Computed values

1. gallium oxide hydroxide (space group R3m): DFT (r2SCAN) piezoelectric d coefficient for hydrostatic loading 18.1 pC/N, lowest principal piezoelectric d coefficient (E ∥ polar axis) 0.9 pC/N, highest piezoelectric charge constant in shear 15.4 pC/N, k²_max (thickness-shear mode) 20.0 %
2. Mn2PdAl2B2 (space group Cmmm), j: 0.95, double counting: fixed, bands: r2scan, kelvin: 600: r2SCAN+DMFT at 600 K with J = 0.95 eV and a fixed double counting resistivity change with the assumed scattering rate scaled by 0.1 16 %, DMFT-calculated S²/ρ in the PM phase at 600 K 0.0 μW/(cm K²), κ_e(600 K) from paramagnetic DMFT 10.6 W m-1 K-1
3. LiTaO2 (space group P6_3/mmc), temperature: 300, mass of: Li, mass: 1.0: Boltzmann equation in PET-MAD, on a structure that the potential relaxed and DFT didn't, with Li's mass set to 1 average lattice thermal conductivity at room temperature from the Boltzmann transport equation (machine-learned potential, mass of one element changed) 63.58 W m-1 K-1, maximum directional κ_lat at room temperature from the phonon BTE with an ML potential and an artificial mass for one element 89.16 W m-1 K-1, smallest eigenvalue of κ_lat (MLIP, phonon BTE, T = 300 K, one element's mass altered) 12.43 W m-1 K-1, MLIP-BTE phonon thermal conductivity anisotropy factor (highest/lowest direction) at room temperature with one element's atomic mass modified 7.17, mean lattice thermal conductivity κ_l at room temperature from Boltzmann transport using an ML potential, with all elements monoisotopic and one assigned a different mass 63.66 W m-1 K-1, average phonon linewidth-to-frequency ratio at room temperature from the Boltzmann transport equation using a machine-learned potential with the mass of one element altered 1.12 %
4. cubic inverse perovskite Sr3SiO: r2SCAN+rVV10 formation enthalpy -1.52 eV per atom
5. Zr3RhIr2In3 (space group P-62m): DFT (r2SCAN) calculated density 10.85 g/cm³, energy relative to competing phases 0 meV atom⁻¹, atomisation energy per atom 5.64 eV per atom, total density of states (TDOS) at E_F 0.36 per eV per atom
6. Cu3GaS4 (space group Pmn2_1): DFT (r2SCAN) formation enthalpy -0.50 eV per atom
7. Hg2TaNbO6 (space group P1): DFT (r2SCAN) calculated Kane parameter E_p for the transition across the lowest direct bandgap 2.87 eV
8. cubic zirconium oxide sulfide, temperature: 300: DFT (r2SCAN) r2SCAN BTE lattice thermal conductivity along c at room temperature 9.27 W m-1 K-1